Within r²SCAN, ScTi2N2 in R-3m is found to have a calculated density of 4.68 g/cm³, a formation energy with respect to competing phases of 48 meV per atom, a cohesive energy (E_coh) of 6.29 eV atom⁻¹ and a total DOS at the Fermi energy of 0.55 per eV per atom.

Within r²SCAN, ScFe6Ga6 in Immm is found to have a calculated density of 7.37 g/cm³, a formation energy with respect to competing phases of -24 meV per atom, a cohesive energy (E_coh) of 4.05 eV atom⁻¹ and a total DOS at the Fermi energy of 0.40 per eV per atom.

wurtzite-derived Zn3MoN4 was studied in r²SCAN, where its calculated density equals 5.96 g/cm³, its formation energy with respect to competing phases equals -128 meV per atom and its cohesive energy (E_coh) equals 3.99 eV atom⁻¹.

NaSrCu in P-3m1 was studied in r²SCAN, where its calculated density equals 2.72 g/cm³, its cohesive energy (E_coh) equals 2.28 eV atom⁻¹ and its total DOS at the Fermi energy equals 0.549 per eV per atom.

antiperovskite La3AlN in Pm-3m was studied in r²SCAN+rVV10, where its calculated density equals 5.79 g/cm³, its formation energy with respect to competing phases equals -62 meV per atom, its cohesive energy (E_coh) equals 5.15 eV atom⁻¹ and its total DOS at the Fermi energy equals 0.46 per eV per atom.

ordered Mg0.2Zn0.8Te in P3m1 was studied in r²SCAN, where its calculated density equals 5.18 g/cm³, its formation energy with respect to competing phases equals 16 meV per atom and its cohesive energy (E_coh) equals 2.54 eV atom⁻¹.

Within r²SCAN, orthorhombic inverse perovskite Ca3GeO in Pnma is found to have a calculated density of 3.32 g/cm³, a formation energy with respect to competing phases of -21 meV per atom and a cohesive energy (E_coh) of 4.34 eV atom⁻¹.

CaCu6Ge2 in P4/mmm was studied in PBEsol, where its calculated density equals 7.22 g/cm³, its formation energy with respect to competing phases equals 48 meV per atom and its total DOS at the Fermi energy equals 0.30 per eV per atom.

TbWC2 in Pnma was studied in r²SCAN, where its calculated density equals 11.62 g/cm³, its formation energy with respect to competing phases equals 5 meV per atom and its total DOS at the Fermi energy equals 0.28 per eV per atom.

Ti2ZnN in Cmcm was studied in r²SCAN, where its calculated density equals 5.77 g/cm³, its formation energy with respect to competing phases equals -8 meV per atom, its cohesive energy (E_coh) equals 5.08 eV atom⁻¹ and its total DOS at the Fermi energy equals 0.52 per eV per atom.

cadmium phosphinate (Cd(H2PO2)2) in C2/c was studied in r²SCAN+rVV10, where its calculated density equals 3.13 g/cm³, its formation energy with respect to competing phases equals 50 meV per atom and its cohesive energy (E_coh) equals 3.85 eV atom⁻¹.

Ti2AlSi3 in Amm2 was studied in r²SCAN, where its calculated density equals 3.94 g/cm³, its formation energy with respect to competing phases equals 7 meV per atom, its cohesive energy (E_coh) equals 5.05 eV atom⁻¹ and its total DOS at the Fermi energy equals 0.33 per eV per atom.

Within r²SCAN, Ba3CaIr2O9 in P-3m1 is found to have a calculated density of 7.73 g/cm³, a formation energy with respect to competing phases of 3 meV per atom, a cohesive energy (E_coh) of 5.39 eV atom⁻¹ and a total DOS at the Fermi energy of 0.16 per eV per atom.

Within PBEsol, L21 HoCu2In is found to have a calculated density of 9.83 g/cm³, a formation energy with respect to competing phases of 29 meV per atom and a total DOS at the Fermi energy of 0.34 per eV per atom.

Sb3Te2 in P-3m1 was studied in r²SCAN+rVV10, where its calculated density equals 6.43 g/cm³, its formation energy with respect to competing phases equals 6 meV per atom, its cohesive energy (E_coh) equals 2.76 eV atom⁻¹ and its total DOS at the Fermi energy equals 0.03 per eV per atom.

chalcopyrite ZnSiP2 in I-42d was studied in r²SCAN, where its calculated density equals 3.41 g/cm³, its formation energy with respect to competing phases equals -156 meV per atom and its cohesive energy (E_coh) equals 3.63 eV atom⁻¹. In the lab, it shows a density of 3.39 g/cm³ (X-ray).

Ag2MgSiTe4 in I-42m was studied in r²SCAN+rVV10, where its calculated density equals 5.24 g/cm³, its formation energy with respect to competing phases equals 29 meV per atom and its cohesive energy (E_coh) equals 3.15 eV atom⁻¹.

Within r²SCAN, TiHg in P4/mmm is found to have a calculated density of 11.08 g/cm³, a formation energy with respect to competing phases of -33 meV per atom, a cohesive energy (E_coh) of 2.69 eV atom⁻¹ and a total DOS at the Fermi energy of 0.67 per eV per atom.

Within r²SCAN+rVV10, AgCd2AlS4 in Pmn2_1 is found to have a calculated density of 4.41 g/cm³, a formation energy with respect to competing phases of -2 meV per atom and a cohesive energy (E_coh) of 3.58 eV atom⁻¹.

Within r²SCAN, Gd5Ru2O12 in C2/m is found to have a calculated density of 7.59 g/cm³, a formation energy with respect to competing phases of -27 meV per atom and a cohesive energy (E_coh) of 6.44 eV atom⁻¹.

Within r²SCAN+rVV10, PbLa2Te4 in I-42d is found to have a calculated density of 7.21 g/cm³, a formation energy with respect to competing phases of 31 meV per atom and a cohesive energy (E_coh) of 4.54 eV atom⁻¹.

ZrTiInN in P-3m1 was studied in r²SCAN, where its calculated density equals 6.97 g/cm³, its formation energy with respect to competing phases equals 27 meV per atom, its cohesive energy (E_coh) equals 5.58 eV atom⁻¹ and its total DOS at the Fermi energy equals 0.43 per eV per atom.

Within r²SCAN, trimolybdenum phosphide (Mo3P) in I-42m is found to have a calculated density of 9.16 g/cm³, a formation energy with respect to competing phases of -2 meV per atom, a cohesive energy (E_coh) of 5.43 eV atom⁻¹ and a total DOS at the Fermi energy of 0.70 per eV per atom. Measurements on it find a density of 9.087 g/cm³ (X-ray).

Ni3Fe2(HPO3)4(SeO3)2·2H2O in P-1 was studied in r²SCAN+U, where its calculated density equals 3.50 g/cm³ and its formation energy with respect to competing phases equals 230 meV per atom.